Simulation summary

Q: What does transition-state theory on rev-vdW-DF2//r²SCAN+rVV10 give for the reaction Ru(PhEt)(Et-chd·H)* + H2 → Ru(Et-chd·H)(H2)* + PhEt on amorphous SiO2 with 4.1 OH per nm², carrying the product of O-H* + Ru(PhEt)(Et-chd) → O-Ru(PhEt)(Et-chd·H)* (1.45 nm² cell, gas at 10 Pa) (remark: not checked against measurements; a lower path may exist; from a constrained structure, not a true saddle; one patch of a glass that a learned potential made; the precursor's own reaction is doubtful; the slab has a lower form; with estimated vibrations)?
A: The log10(k/s⁻¹) from the adsorbed state at 250 °C is -9.2.

Task: estimate the transition-state theory on HSE06-D3(BJ)//r²SCAN+rVV10 result for the reaction O-H* + HfCp(NMe2)3 → O-Hf(C5H5)(NMe2)2* + HNMe2 (HfCp(NMe2)3 = (cyclopentadienyl)tris(dimethylamido)hafnium) at a full inhibitor layer of butylamine (bound by BuNH2 + OH* → C4H10N* + H2O; 4.2 per nm²), less one molecule per cell, on amorphous HfO2 with 6.7×10¹⁴ OH/cm² (1.19 nm² cell, gas at 10 Pa) (remark: not checked against measurements; a surface atom is drawn up, over an unknown barrier; from a constrained structure, not a true saddle; one patch of a glass that a learned potential made; the top may be a constrained point on the way into the layer; with estimated vibrations).
Answer: log10(k/s⁻¹) from the adsorbed state at 250 °C -5.8

Task: estimate the transition-state theory on rev-vdW-DF2//r²SCAN+rVV10 result for the reaction [S]* + Ta(NtBu)(NMe2)3 → NMe2* + [S]Ta(NtBu)(NMe2)2* (Ta(NtBu)(NMe2)3 = (tert-butylimido)tris(dimethylamido)tantalum) at a full inhibitor layer of butanethiol (bound by BuSH → C4H9* + S* + ½ H2; 2.7 per nm²) on bare W(110) slab (1.48 nm² cell, gas at 10 Pa) (remark: not checked against measurements; from a constrained structure, not a true saddle; with estimated vibrations).
Answer: log10(k/s⁻¹) from the adsorbed state at 250 °C -10.9

Q: What does transition-state theory on rev-vdW-DF2//r²SCAN+rVV10 give for the reaction Hf(OtBu)4 → Hf(OtBu)3* + OtBu* (Hf(OtBu)4 = tetrakis(tert-butoxo)hafnium) on amorphous Al2O3 with 7.2×10¹⁴ OH/cm² (2.22 nm² cell, gas at 10 Pa) (remark: this method missed its lab check on sticking probabilities; includes a surface proton's move; one patch of a glass that a learned potential made; the saddle may be that of another motion; the slab has a lower form; with estimated vibrations)?
A: The log10(k/s⁻¹) from the adsorbed state at 250 °C is 5.5.

Task: estimate the transition-state theory on ωB97M-V//r²SCAN+rVV10 result for the reaction [C2H3O2]* + RuCpEt(CO)2 → [C2H3O2]Ru(C5H5)Et(CO)* + CO (RuCpEt(CO)2 = dicarbonyl(cyclopentadienyl)(ethyl)ruthenium) at a full inhibitor layer of acetic acid (bound by AcOH + NH2* → C2H3O2* + NH3; 4.3 per nm²), less one molecule per cell, on amorphous Si3N4 with surface densities of 4.3 NH2 and 4.3 NH per nm² (1.16 nm² cell, gas at 10 Pa) (remark: not checked against measurements; an unconfirmed saddle; its edge-sharing tetrahedra may be unusually reactive; one patch of a glass that a learned potential made; the slab has a lower form; with estimated vibrations).
Answer: log10(k/s⁻¹) from the adsorbed state at 250 °C -14.8

Q: What does transition-state theory on optB88-vdW//r²SCAN+rVV10 give for the reaction [C4H9S]* + Mo(NtBu)2(NMe2)2 → NMe2* + [C4H9S]Mo(NtBu)2(NMe2) (Mo(NtBu)2(NMe2)2 = bis(tert-butylimido)bis(dimethylamido)molybdenum) at a full inhibitor layer of butanethiol (bound by BuSH → C4H9S* + ½ H2; 5.9 per nm²) on bare Mo(110) slab (1.54 nm² cell, gas at 10 Pa) (remark: not checked against measurements; a surface atom is drawn up, over an unknown barrier; an inhibitor lifts off the surface, over an unknown barrier; from a constrained structure, not a true saddle; with estimated vibrations)?
A: The log10(k/s⁻¹) from the adsorbed state at 250 °C is -69.0.

Task: estimate the transition-state theory on rev-vdW-DF2//r²SCAN+rVV10 result for the reaction MoCl5 → MoCl4* + Cl* at a full inhibitor layer of butylphosphonic acid (bound by BuPO3H2 → PC4H10O3* + ½ H2; 5.7 per nm²), less one molecule per cell, on bare Ru(0001) slab (1.57 nm² cell, gas at 10 Pa) (remark: not checked against measurements; each molecule is taken to wait as the bound ion; from a constrained structure, not a true saddle; includes a rearrangement of the surface; other bonds change too; the adsorbed precursor is ionized, so this holds only at about one per cell; the inhibitors move aside, over an unknown barrier; the reference layer relaxed to a lower form; the top may be a constrained point on the way into the layer; with estimated vibrations).
Answer: log10(k/s⁻¹) from the adsorbed state at 400 °C -6.0

Task: estimate the transition-state theory on optB88-vdW//r²SCAN+rVV10 result for the reaction [C2H3O2]* + MoO2Cl2 → Cl* + [C2H3O2]MoO2Cl* at a full inhibitor layer of acetic acid (bound by AcOH + OH* → C2H3O2* + H2O; 4.5 per nm²), less one molecule per cell, on hydroxylated monoclinic ZrO2(-111) facet bearing 4.5 bridging OH groups per square nanometer (1.33 nm² cell, gas at 10 Pa) (remark: not checked against measurements; from a constrained structure, not a true saddle; the constraint may raise the top; with estimated vibrations).
Answer: log10(k/s⁻¹) from the adsorbed state at 400 °C 0.4